Calculated properties

| formula | space group | functional | result |
|---|---|---|---|
| SrGa2As2O7 | Pnma | r2SCAN | B$_0$ 52 GPa |
| Sn$_2$Te$_3$ | P4/nmm | r2SCAN+rVV10 | mass density 6.50 g/cm³; ΔE vs. competing phases 17 meV per atom; crystal binding energy relative to isolated atoms 3.11 eV/atom; DOS at the Fermi level 0.38 per eV per atom |
| Ca$_2$InTaO$_6$ (10$\bar{1}$4) | R3 | r2SCAN | specific surface energy 1.4 J/m2 |
| Cd$_4$ZnS$_5$ | Cmc2$_1$ | r2SCAN | largest squared coupling factor of the longitudinal thickness mode 2.3 %; highest longitudinal piezoelectric charge constant 8.1 pC/N; highest longitudinal piezoelectric stress constant 0.44 C/m²; maximum e$_{31}$,f 0.43 C/m²; largest g$_{33}$ over all crystal orientations 92.6 mV m/N; largest ratio of the squared effective piezoelectric coefficient e$_{31}$,f to the absolute permittivity 2.2 GPa |